Computed values

ZrSi2 (space group Cmcm), dissolved Cu, rich limits set by the pure elements or spontaneous vacancies, ignoring other compounds | optB86b-vdW on r2SCAN geometries (remark: the same calculation in r2SCAN missed its lab check) | equilibrium activation energy for diffusion by the Zr vacancy mechanism, relative to its most stable site (Zr-rich limit): 11.13 eV | equilibrium activation energy for diffusion by the Si vacancy mechanism, relative to its most stable site (Zr-rich limit): 1.40 eV | equilibrium activation energy for diffusion by the Zr vacancy mechanism, relative to its most stable site (Si-rich limit): 6.10 eV | equilibrium activation energy for diffusion by the Si vacancy mechanism, relative to its most stable site (Si-rich limit): 2.40 eV
the aqueous conversion of [TaO(C7H4O3)(OH)2(H2O)]⁻ (distorted octahedral, singlet, ligand bound by 1 carboxyl O and 1 phenolic O) to [Ta(C7H4O3)(OH)4]⁻ (octahedral, singlet, ligand bound by 1 carboxyl O and 1 phenolic O), balanced by liquid water; ligand, in any protonation state: salicylate | r2SCAN-D4/SMD//B3LYP-D4 with no outer waters (remark: not checked against measurements) | ΔG⦵ at 25 °C: -2.6 kJ/mol
step in which adsorbed Ru(CH2CHCHCH2)(CO)3 and adsorbed O react to give adsorbed Ru(CH2CHCHCH2)(CO)2 and adsorbed CO2 on Ru(0001) | harmonic transition-state theory on rev-vdW-DF2 (remark: this method missed its lab check on barriers; a ligand is bound by another atom than usual; the saddle is only one stage's, and another may be higher; DFT didn't follow the whole path) | log10 k_fwd (s⁻¹ per site, unit coverages) at 200 °C: -10.6 | log10 k_fwd (s⁻¹ per site, unit coverages) at 300 °C: -6.3 | log10 k_fwd (s⁻¹ per site, unit coverages) at 400 °C: -3.4
2×1-reconstructed Si(001) with rebonded SB steps, otherwise Cl-terminated, reaction Br* + H* → HBr(g) (recombinative desorption) at two neighbouring rebonded atoms at a step's foot (Ge-Br and Ge-H), 4.73 nm² surface cell | HSE06-D3(BJ)//r2SCAN+rVV10 (remark: not checked against measurements) | ΔE to the non-interacting products (reaction energy): 2.56 eV
shorted thin-film capacitor of wurtzite-structured Al0.75Y0.25N(0001) with Ta-terminated TaC(111) as top and bottom electrodes, 8-cation-layer film, minority cations ordered in zigzag chains, NaCl-type TaC electrodes strained to the film's lattice, monodomain, sharp interfaces | spin-polarized r2SCAN+rVV10 on geometries relaxed without spin (remark: the same calculation in r2SCAN+rVV10 missed its lab check; the electrode is strained by up to 6.2%; includes any change in the interface's bonding) | n-type SBH difference between polarization states (away from minus toward the electrode): -0.33 eV
AlN in the flat-layer P6_3/mmc-type hexagonal structure (planarity imposed), cation sites 6.25% occupied by Hf and 2.08% vacant for charge neutrality, Al44Hf3N48 SQS supercell, one configuration, coherent with wurtzite (0001) at 0% biaxial strain | r2SCAN (remark: not checked against measurements) | a-axis lattice parameter: 3.142 Å | c lattice parameter: 4.504 Å
diffusion of the interstitial C along the coincidence interface of C54 TiSi2(001) with N-terminated wurtzite AlN(000-1), matched at 4:9 surface cells, rotated by 0.1°, AlN strained by 2.5% and 1.9%, with a the shortest axis and c the longest | r2SCAN (remark: this method missed its lab check; an idealized interface) | migration barrier along [110]: 2.05 eV | migration barrier in the plane, perpendicular to [110]: 2.16 eV | excess migration barrier over bulk for the easiest direction: 1.07 eV | migration barrier in the easiest direction minus the bulk's, plus the segregation energy: -1.29 eV
bare (010) surface of β-Ga2O3, reaction H2 → H* + H* (dissociative adsorption), 1.37 nm² surface cell | r2SCAN+rVV10 (remark: a product with both H on O may be much lower) | change in zero-point energy from the separated reactants to the product: 0.23 eV
α-quartz SiO2 (space group P3221), Zr-on-Si substitution neighboring the O self-interstitial, charge +1, spin 1/2, about C1 symmetry, nucleus: O with 1 Si at 1.61 Å and 1 Zr at 1.92 Å, 2.63 Å from the atom with the most spin | r2SCAN on HSE06 geometries (remark: in a test radical the isotropic part was over 25% off the all-electron value) | isotropic hyperfine parameter a for ¹⁷O: -4.67 MHz | electron–nuclear dipolar coupling constant T for ¹⁷O (A∥ = A_iso + 2T): -4.82 MHz
gas-phase ligand exchange between InF3 and SiH2Cl2 to form InHF2 and SiHCl2F | transition-state theory with Eckart tunneling on ωB97M-V//ωB97X-D3(BJ) (remark: not checked against measurements; overstated, as the saddle lies below the reactants) | log10(k∞/cm³ molecule⁻¹ s⁻¹) at 100 °C: -13.3 | log10(k∞/cm³ molecule⁻¹ s⁻¹) at 200 °C: -13.5 | log10(k∞/cm³ molecule⁻¹ s⁻¹) at 300 °C: -13.7 | log10(k∞/cm³ molecule⁻¹ s⁻¹) at 400 °C: -13.8
RhF6 on Rh(111) with 5.0 preadsorbed C2H5 per nm², surface cell area 1.01 nm² | RPBE//rev-vdW-DF2 (remark: the same calculation in rev-vdW-DF2 missed its lab check on clean surfaces) | adsorption energy (negative values indicate binding): -2.27 eV | change in adsorbate binding energy from the clean surface (positive = weakened, negative = strengthened): 0.79 eV
hydroxylated monoclinic ZrO2(-111), with 4.5 bridging OH per nm², surface Zr atom (bonded to 8 O; 1.9 Å below the adsorbate-free surface's top heavy atom) beside intact adsorbed CF3COOH, coverage 0.75 per nm² | r2SCAN ΔSCF on r2SCAN+rVV10 geometries (remark: its lab check passed, but had no case like this; at best metastable, as a reacted form is lower; a bond of the surface opens; less sure for a transition metal in a compound) | ΔBE(Zr 3d5/2) vs. the substrate peak: 0.21 eV | Zr 3d5/2 XPS shift due to initial-state effects, measured from the substrate's own peak: 0.15 eV | screening component of the substrate-referenced zirconium 3d5/2 binding-energy shift: 0.06 eV
NO adsorbed on Mo(110) precovered with 1.7 C6H6 per nm², 1.75 nm² cell | r2SCAN+rVV10//rev-vdW-DF2 (remark: the same calculation in rev-vdW-DF2 missed its lab check on clean surfaces) | adsorption energy (negative values indicate binding): -4.13 eV
CoSi2 (space group Fm-3m), Y-on-Si substitution, Δμi ≤ 0 and vacancy E_f ≥ 0 as the only bounds on the rich limits, no limits from other compounds | optB86b-vdW on r2SCAN geometries (remark: not checked against measurements) | solution energy of Y under Co-rich conditions, relative to bulk Y: 1.07 eV | solution energy of Y under Si-rich conditions, relative to bulk Y: 1.74 eV
bixbyite In2O3 (space group Ia-3), Ag-on-In substitution, In site, CN = 6 (O), d_avg = 2.19 Å, M = 1 μB (q = +1), 0 μB (q = 0), metastable at q = +1 | HISS (remark: such values missed their lab check) | Franck–Condon shift dFC in charge state +1, from the geometry of charge state 0: 0.90 eV | SHR in charge state +1, from the geometry of charge state 0: 28 | 1D effective phonon energy ħΩ, charge +1, +1/0 CCD: 28 meV | Franck–Condon shift dFC in charge state 0, from the geometry of charge state +1: 1.06 eV | SHR in charge state 0, from the geometry of charge state +1: 30 | 1D effective phonon energy ħΩ, charge 0, +1/0 CCD: 32 meV
ordered Hf0.5Zr0.5O2 (space group Pc), Si-on-Hf substitution neighboring a W-on-Hf substitution, polar orthorhombic phase, Hf and Zr in alternate (001) planes, charge +1, spin 1/2, about C1 symmetry, nucleus: O with 1 W at 1.87 Å and 2 Zr at 2.09 to 2.16 Å, 1.87 Å from the atom with the most spin | PBEsol on HSE06 geometries | isotropic hyperfine parameter a for ¹⁷O: 2.91 MHz | electron–nuclear dipolar coupling constant T for ¹⁷O (A∥ = A_iso + 2T): -3.40 MHz | CQ(¹⁷O): 2.50 MHz | ∫(ρ↑ − ρ↓) dV over the atom's Voronoi cell: 0.018 electrons
a-HfO2 with 6.7 F/nm², etch step *HfF4 + HF(g) → *HfF4-F + H (on 1 O), where F is shared with Hf (HF splitting its H-F bond), initial Hf site coordination: 3 O at 1.96/2.03/2.03 Å + 4 F at 2.16/2.18/2.25/2.43 Å, A_cell = 1.19 nm² | r2SCAN+rVV10 (remark: one patch of a glass that a learned potential made; one site of one small amorphous model; the saddle covers only a later part of the step; the surface is metastable, as it has a lower form) | atomic charge of the reacting Hf atom at the transition state from Bader analysis: 2.77 e | atomic charge of the reacting O atom at the transition state from Bader analysis: -1.35 e | atomic charge of the reacting F atom at the transition state from Bader analysis: -0.75 e | atomic charge of the reacting H atom at the transition state from Bader analysis: 0.67 e
SiH3N(CH3)2 on Si-terminated NbSi2(10-12) with a preadsorbed N(CH3)2 density of 3.9 × 10¹⁴ cm⁻², surface cell area 1.53 nm² | r2SCAN+rVV10//rev-vdW-DF2 (remark: the same calculation in rev-vdW-DF2 missed its lab check on clean surfaces; an adsorbed state may be short-lived) | adsorption energy (negative values indicate binding): -0.41 eV
wurtzite GaN, Cd-on-Ga substitution neighboring a S-on-N substitution, charge +1, spin 1/2, about C1 symmetry, nucleus: N with 3 Ga at 1.94 to 1.95 Å and 1 Cd at 2.21 Å, with the most spin | r2SCAN on HSE06 geometries (remark: in a test radical the isotropic part was over 25% off the all-electron value) | ¹⁴N isotropic hyperfine coupling constant: 17.9 MHz | ¹⁴N dipolar HFCC A_dip (A∥ = A_iso + 2A_dip): 13.7 MHz
O dangling bond (backed by one Si) with added H near the interface of SiO2 on Si(001) under 1.5% biaxial compression, 5.4 Å from interface 1 on the amorphous SiO2 side | r2SCAN (remark: one site in one model; this method missed its lab check) | O–H interatomic distance, q = 0: 0.963 Å | harmonic ν(O-H) at charge state 0: 3771 cm^-1 | anharmonically corrected O-H stretching frequency, q = 0: 3575 cm^-1 | harmonic O-D stretch wavenumber at charge state 0: 2745 cm^-1 | anharmonic O-D stretch wavenumber at charge state 0: 2641 cm^-1
non-crystalline In-Ga oxide of metal composition In:Ga = 2:1, O atom (bonded to 4 In at 2.11 to 2.18 Å) (the higher in coupling of 2 such), quenched, defect-free, sample ID 5 | r2SCAN with semicore states (remark: such values missed their lab check; a learned potential made the glass) | C_Q(¹⁷O): 2.70 MHz
a-Al2O3 functionalized with OH at 7.2 groups/nm², N atom (in C11H24N3Zr; bonded to 2 C and Zr; accepting an H bond from O; one of 2 alike) of reacted ZrCp(NMe2)3 (turned into C11H24N3Zr (with H from the slab, on O)), coverage 0.45 × 10¹⁴ cm⁻² | HSE06 ΔSCF on r2SCAN+rVV10 geometries (remark: its lab check passed, but had no case like this; one small patch, and a learned potential made the glass; the surface is metastable, as it has a lower form; other products may be lower) | N 1s binding energy (referenced to the vacuum level of the adsorbate-free surface, calibrated to one measured line): 402.97 eV
aqueous oxidation of the Ge-Ge bond of GeH3-GeH3 (a cluster model of germanium) by H2O2 with NH3, microsolvated by 3 additional waters, 1 M etchant with its components preassociated, oxidation in a single step | r2SCAN-D4/SMD//B3LYP-D4 (remark: this method missed its lab check; ωB97M-V's barriers for Ge and SiGe are far above those from measured etch rates) | Δ‡G at 25 °C (greatest increase from the reactants or any preceding local minimum): 103.9 kJ/mol | log10 of the per-bond transition state theory rate in s⁻¹ at 25 °C with 1 M preformed etchant complex: -5.4
otherwise bare Ge(001)-2×1 with one Ga atom paired with the first atom in its dimer, reaction H* + H* → H2(g) (recombinative desorption) at neighbouring atoms of two dimers in one row (Ge-H and Ge-H), 2.56 nm² surface cell | r2SCAN+rVV10 (remark: this method missed its lab check on barriers) | E_act: 1.61 eV | reverse reaction barrier relative to the adsorbed product state: 0.28 eV